- GeSiO4 (Cmmm), (010) surface, 15.3 Å film: DFT (LDA) surface energy per unit area 1.42 J/m^2